According to BEEF-vdW, tetragonal Ag$_{2}$AuSiSe$_{4}$ (1 0 0) (space group I$\bar{4}$2m, No. 121) (slab thickness = 14.4 Å) has an electron work function of 5.92 eV.

At the r2SCAN+SOC level, a neutral Ca interstitial in Ca2Pt4GaSn3 (space group P-4m2) (30-atom cell, from the pure elements) (remark: doubtful: it includes the strain energy of another functional's geometry) shows an E$_{f}$ of 1.29 eV.

At the r²SCAN level, the (100) surface of Rb5Cl4I (space group C2/m) (13.6 Å film) shows an electron affinity of 0.69 eV.

At the PBEsol level, Rb2Hg2SnI4 (space group I4/mmm) shows a K$_{0}$ of 16 GPa.

According to BLYP+D3, HgZnSe2 (space group Pna21) (remark: doubtful: the gap is so narrow that the bands may be inverted) has a hole conductivity effective mass (directional harmonic mean) of 0.073 m0.

At the r²SCAN level, tetragonal Ca$_{2}$SrBa$_{3}$ (1 1 0) (space group P4/mmm, No. 123) (slab thickness = 13.2 Å) shows an electron work function of 2.36 eV.

At the r2SCAN+rVV10 level, monoclinic AlCo$_{2}$Si (space group P2$_{1}$, No. 4) (remark: doubtful: it includes the strain energy of another functional's geometry) shows a mixing enthalpy with respect to P213 CoSi and P213 CoAl of -75.26 meV atom⁻¹.

At the TASK level, a nanosheet of trigonal SbTeCl (space group P3m1, No. 156) (layer number N = 1) shows a calculated min. direct gap of 2.704 eV.

According to r²SCAN, a neutral In-on-Sc antisite in Sc2In2S (space group R-3m) (35-atom cell, from the pure elements) has an E$_{f}$ of 1.56 eV.

According to r²SCAN, the point defect Pt$_{\mathrm{Rh}}$ in monoclinic RhY$_{2}$Si$_{2}$ (space group C2/m, No. 12) (1 out of 6) has a unit-cell parameter a of 10.47 Å, a unit-cell parameter b of 4.230 Å, a unit-cell edge length c of 10.11 Å, a mean distance between the dopant and its 4 nearest neighbours of 2.563 Å and a relative change in mean atomic volume of 0.316 %.

According to LAK, trigonal LiGeBiTe$_{3}$ (space group P3m1, No. 156) (remark: doubtful) has a CBM effective mass of 0.26 m0.

At the r²SCAN level, Zn2In2PNO2 (space group Pm) shows a density ρ of 5.773 g/cm³, a mean nearest-neighbor separation of 2.092 Å, a unit-cell parameter a of 5.697 Å, a unit-cell parameter b of 3.651 Å, a unit-cell edge length c of 6.051 Å and a conventional unit cell angle β of 91.18 °.

At the r²SCAN level, tetragonal Ga$_{4}$Ta$_{2}$Sc (space group I4/mmm, No. 139) shows a density of states N(E) averaged over approximately E$_{F}$ ± 0.2 eV of 0.346 states/eV per atom.

At the PBEsol level, the point defect Zr$_{\mathrm{Ti}}$ in orthorhombic RhTiAs (space group Pnma, No. 62) (25% Zr substitution) (remark: doubtful: the average over energy may be far from the value at the Fermi level itself, and can even change the other way) shows a density of states N(E) averaged over approximately E$_{F}$ ± 0.4 eV of 0.434 states/eV per atom.

At the LDA level, tetragonal AlInSr$_{6}$ (1 0 0) (space group I4/mmm, No. 139) (slab thickness = 11.4 Å) shows a density of states N(E) averaged over approximately E$_{F}$ ± 0.2 eV of 0.999 states/eV per atom.

At the PBEsol level, orthorhombic AgSrBa$_{2}$ (1 0 0) (space group Pnma, No. 62) (slab thickness = 8.5 Å) shows a density of states N(E) averaged over approximately E$_{F}$ ± 0.2 eV of 1.215 states/eV per atom.

According to PBEsol, orthorhombic LaBa$_{3}$O$_{4}$ (space group Pmn2$_{1}$, No. 31) has a ΔH$_{f}$ of -2.63 eV/atom.

According to r²SCAN, the neutral point defect V$_{\mathrm{F}}$ (6-fold site) in tetragonal HgCs$_{2}$F$_{5}$ (space group P4/mmm, No. 123) (32-atom supercell) has an average outward movement of the atoms coordinating the defect site of -0.070 Å and a maximum atomic displacement in the host lattice of 0.189 Å.

According to GAM, monoclinic Bi$_{2}$Au$_{2}$AgK$_{2}$Fr (space group C2/m, No. 12) has a calculated E$_{gap}$ of 0.57 eV.

According to r2SCAN+SOC, hexagonal SnIrCa (10$\bar{1}$0) (space group P$\bar{6}$2m, No. 189) (slab thickness = 12.4 Å) (remark: doubtful) has a density of states N(E) averaged over approximately E$_{F}$ ± 0.2 eV of 0.454 states/eV per atom.

At the PBEsol level, orthorhombic Ir$_{2}$Ti (1 0 0) (space group Cmmm, No. 65) (slab thickness = 3.8 Å) shows an electron work function of 4.73 eV.

At the r2SCAN+D3(BJ)+SOC level, TiHfZrTaSe8 (space group P2/m) shows a density of states N(E) averaged over approximately E$_{F}$ ± 0.4 eV of 0.352 states/eV per atom and a mixing enthalpy with respect to P2/m TiHf$_{2}$TaSe$_{8}$ and P2/m TiZr$_{2}$TaSe$_{8}$ of 0.218 meV atom⁻¹.

At the PBEsol level, trigonal Al$_{4}$GaFe$_{7}$ (10$\bar{1}$0) (space group P$\bar{3}$m1, No. 164) (slab thickness = 10.5 Å) shows an electron work function of 4.35 eV.

At the r2SCAN+rVV10 level, Nb substituting for Si in Ba3SiO5 (space group I4/mcm) (1 in 4) shows a ΔE$_{sub}$ of 3.69 eV.